{"compound": "clean Cu(111) surface", "system": "reaction [C6H6N]* + SiH(NMe2)3 → NMe2* + [C6H6N]SiH(NMe2)2 (SiH(NMe2)3 = tris(dimethylamino)silane) at a full inhibitor layer of aniline (bound by aniline → C6H6N* + ½ H2; 5.4 per nm²), surface cell area 1.48 nm², p = 10 Pa", "method": "transition-state theory on rev-vdW-DF2//r2SCAN+rVV10", "remark": "not checked against measurements; a higher saddle may lie on the way; a surface atom is drawn up, over an unknown barrier; an inhibitor lifts off the surface, over an unknown barrier; from a constrained structure, not a true saddle; with estimated vibrations", "log10 of the site-normalised net rate (s⁻¹) at 150 °C, parallel reactions not considered": -20.6, "log10 of the site-normalised net rate (s⁻¹) at 250 °C, parallel reactions not considered": -17.1, "log10 of the site-normalised net rate (s⁻¹) at 350 °C, parallel reactions not considered": -14.7}
{"compound": "amorphous HfO2 at an OH density of 6.7 per nm² on which Ru(dmpd)2 has reacted with a surface O-H* to give O-Ru(dmpd)* and Hdmpd", "system": "reaction Ru(dmpd)* + H2 → RuH(dmpd)* + H* (with that H on an atom that held the fragment), surface cell area 1.19 nm², p = 10 Pa", "method": "transition-state theory on ωB97M-V//r2SCAN+rVV10", "remark": "not checked against measurements; one patch of a glass that a learned potential made; the precursor's own reaction is doubtful; the product can fall back, so it assumes a further step that takes 1 s; the product is barely a minimum", "log10 of the site-normalised net rate (s⁻¹) at 150 °C, parallel reactions not considered": -17.5, "log10 of the site-normalised net rate (s⁻¹) at 250 °C, parallel reactions not considered": -16.3, "log10 of the site-normalised net rate (s⁻¹) at 350 °C, parallel reactions not considered": -15.4, "log10 of the site-normalised net rate (s⁻¹) at 450 °C, parallel reactions not considered": -14.8}
{"compound": "bare W(110)", "system": "reaction Ta(NtBu)(NMe2)3 → Ta(NtBu)(NMe2)2* + NMe2* (Ta(NtBu)(NMe2)3 = (tert-butylimido)tris(dimethylamido)tantalum) at a full inhibitor layer of butanethiol (bound by BuSH → C4H9S* + ½ H2; 6.1 per nm²), 1.48 nm² cell, gas at 10 Pa", "method": "transition-state theory on r2SCAN+rVV10", "remark": "not checked against measurements; from a constrained structure, not a true saddle; the final products' energy is unknown; with estimated vibrations", "log10 of the site-normalised net rate (s⁻¹) at 150 °C, parallel reactions not considered": -106.8, "log10 of the site-normalised net rate (s⁻¹) at 250 °C, parallel reactions not considered": -87.7, "log10 of the site-normalised net rate (s⁻¹) at 350 °C, parallel reactions not considered": -74.7}
{"compound": "clean Co(0001) surface", "system": "reaction C2H5O* + H2O → EtOH + OH* at a full inhibitor layer of ethanol (bound by EtOH → C2H5O* + ½ H2; 5.4 per nm²), surface cell area 1.47 nm², p = 10 Pa", "method": "transition-state theory on optB88-vdW//r2SCAN+rVV10", "remark": "r2SCAN+rVV10 missed its lab check on layers' densities and losses; includes a rearrangement of the surface; the loss may only thin the layer; the top comes before the co-reactant splits", "log10 of the site-normalised net rate (s⁻¹) at 150 °C, parallel reactions not considered": -2.3, "log10 of the site-normalised net rate (s⁻¹) at 250 °C, parallel reactions not considered": -1.8, "log10 of the site-normalised net rate (s⁻¹) at 350 °C, parallel reactions not considered": -1.4, "log10 of the site-normalised net rate (s⁻¹) at 450 °C, parallel reactions not considered": -1.1}
{"compound": "clean Ru(0001) surface", "system": "reaction Co(CO)3(NO) → Co(CO)3(NO)* (between the inhibitors) at a full inhibitor layer of (dimethylamino)trimethylsilane (bound by SiMe3(NMe2) → SiC5H14N* + ½ H2; 1.9 per nm²), surface cell area 1.57 nm², p = 10 Pa", "method": "transition-state theory on r2SCAN+rVV10", "remark": "not checked against measurements; from a constrained structure, not a true saddle; the inhibitors move aside, over an unknown barrier; the top may be a constrained point on the way into the layer; with estimated vibrations", "log10 of the site-normalised net rate (s⁻¹) at 150 °C, parallel reactions not considered": -5.3, "log10 of the site-normalised net rate (s⁻¹) at 250 °C, parallel reactions not considered": -4.4, "log10 of the site-normalised net rate (s⁻¹) at 350 °C, parallel reactions not considered": -3.8}
{"compound": "SiOCH, modeled as methylated amorphous SiO2 with 2.8 Si-CH3 and 1.4 OH per nm²", "system": "reaction O-[C3H9Si]* + AlHMe2 → O-AlHMe* + [C3H9Si]Me (AlHMe2 = hydridodimethylaluminium) at a full inhibitor layer of (dimethylamino)trimethylsilane (bound by SiMe3(NMe2) + H* → SiC3H9* + C2H7N; 0.7 per nm²), surface cell area 1.45 nm², p = 10 Pa", "method": "transition-state theory on optB88-vdW//r2SCAN+rVV10", "remark": "not checked against measurements; one patch of a glass that a learned potential made; the slab may have a lower form; with estimated vibrations", "log10 of the site-normalised net rate (s⁻¹) at 150 °C, parallel reactions not considered": -8.8, "log10 of the site-normalised net rate (s⁻¹) at 250 °C, parallel reactions not considered": -7.7, "log10 of the site-normalised net rate (s⁻¹) at 350 °C, parallel reactions not considered": -6.8}
{"compound": "clean (100)-oriented TiN surface", "system": "reaction Mo(CO)6 → Mo(CO)5* + CO* at a full inhibitor layer of trichloro(propyl)silane (bound by Si(nPr)Cl3 → SiC3H7Cl2* + Cl*; 1.7 per nm²), less one molecule per cell,, surface cell area 1.78 nm², p = 10 Pa", "method": "transition-state theory on optB88-vdW//r2SCAN+rVV10", "remark": "not checked against measurements; its electronic state is in doubt; the product can fall back, so it assumes a further step that takes 1 s; with estimated vibrations", "log10 of the site-normalised net rate (s⁻¹) at 150 °C, parallel reactions not considered": -8.8, "log10 of the site-normalised net rate (s⁻¹) at 250 °C, parallel reactions not considered": -9.1, "log10 of the site-normalised net rate (s⁻¹) at 350 °C, parallel reactions not considered": -10.1}
{"compound": "Mo(110) surface covered by half a monolayer of oxygen on triply coordinated sites in a (2×1) pattern", "system": "reaction Ru(tmm)(CO)3 → Ru(tmm)(CO)2* + CO* (Ru(tmm)(CO)3 = tricarbonyl(trimethylenemethane)ruthenium), surface cell area 1.12 nm², p = 10 Pa", "method": "transition-state theory on optB88-vdW//r2SCAN+rVV10", "remark": "r2SCAN+rVV10 missed its lab check on sticking probabilities; a lower, reacted state exists; the product can fall back, so it assumes a further step that takes 1 s", "log10 of the site-normalised net rate (s⁻¹) at 150 °C, parallel reactions not considered": -5.2, "log10 of the site-normalised net rate (s⁻¹) at 250 °C, parallel reactions not considered": -7.2, "log10 of the site-normalised net rate (s⁻¹) at 350 °C, parallel reactions not considered": -8.4, "log10 of the site-normalised net rate (s⁻¹) at 450 °C, parallel reactions not considered": -9.4}
{"compound": "bare Ge(100), with buckled dimers (p(2×2))", "system": "reaction Si3H8 → SiH(SiH3)2* + H*, 1.28 nm² cell, gas at 10 Pa", "method": "transition-state theory on optB88-vdW//r2SCAN+rVV10", "remark": "r2SCAN+rVV10 missed its lab check on sticking probabilities; a lower path may exist", "log10 of the site-normalised net rate (s⁻¹) at 150 °C, parallel reactions not considered": 0.4, "log10 of the site-normalised net rate (s⁻¹) at 250 °C, parallel reactions not considered": 0.2, "log10 of the site-normalised net rate (s⁻¹) at 350 °C, parallel reactions not considered": -0.1, "log10 of the site-normalised net rate (s⁻¹) at 450 °C, parallel reactions not considered": -1.5}
{"compound": "NH2/NH-terminated amorphous Si3N4 (4.3 NH2/nm², 4.3 NH/nm²)", "system": "reaction N-[C6H12BO2]* + Hf(NMe2)4 → N-Hf(NMe2)3* + [C6H12BO2]NMe2 (Hf(NMe2)4 = tetrakis(dimethylamido)hafnium) at a full inhibitor layer of pinacolborane (bound by HBpin + H* → BC6H12O2* + H2; 1.7 per nm²), less one molecule per cell,, surface cell area 1.16 nm², p = 10 Pa", "method": "transition-state theory on HSE06-D3(BJ)//r2SCAN+rVV10", "remark": "not checked against measurements; crowded by its periodic images; its edge-sharing tetrahedra may be unusually reactive; one patch of a glass that a learned potential made; the slab has a lower form; with estimated vibrations", "log10 of the site-normalised net rate (s⁻¹) at 150 °C, parallel reactions not considered": -23.4, "log10 of the site-normalised net rate (s⁻¹) at 250 °C, parallel reactions not considered": -20.4, "log10 of the site-normalised net rate (s⁻¹) at 350 °C, parallel reactions not considered": -18.4}
{"compound": "amorphous Ta2O5 with 4.7 OH per nm²", "system": "reaction O-H* + MoCl5 → O-MoCl4* + HCl at a full inhibitor layer of ethanol (bound by EtOH + OH* → C2H5O* + H2O; 4.7 per nm²), less one molecule per cell,, 1.27 nm² cell, gas at 10 Pa", "method": "transition-state theory on HSE06-D3(BJ)//r2SCAN+rVV10", "remark": "not checked against measurements; a surface atom is drawn up, over an unknown barrier; from a constrained structure, not a true saddle; one patch of a glass that a learned potential made; the inhibitors move aside, over an unknown barrier; the slab has a lower form; the top may be a constrained point on the way into the layer; with estimated vibrations", "log10 of the site-normalised net rate (s⁻¹) at 250 °C, parallel reactions not considered": 2.9, "log10 of the site-normalised net rate (s⁻¹) at 400 °C, parallel reactions not considered": 2.5, "log10 of the site-normalised net rate (s⁻¹) at 550 °C, parallel reactions not considered": 2.2}
{"compound": "non-crystalline Al2O3 with 7.2 surface OH groups per square nanometer", "system": "reaction C8H11O2Si* + H* → C6H6 + C2H6O2Si* at a full inhibitor layer of trimethoxy(phenyl)silane (bound by SiPh(OMe)3 + H* → SiC8H11O2* + CH4O; 1.8 per nm²), in-plane cell area 1.11 nm²", "method": "transition-state theory on rev-vdW-DF2//r2SCAN+rVV10", "remark": "r2SCAN+rVV10 missed its lab check on layers' densities and losses; one patch of a glass that a learned potential made; the slab has a lower form; with estimated vibrations", "log10 of the site-normalised net rate (s⁻¹) at 150 °C, parallel reactions not considered": -4.0, "log10 of the site-normalised net rate (s⁻¹) at 250 °C, parallel reactions not considered": -0.8, "log10 of the site-normalised net rate (s⁻¹) at 350 °C, parallel reactions not considered": 1.4, "log10 of the site-normalised net rate (s⁻¹) at 450 °C, parallel reactions not considered": 2.9}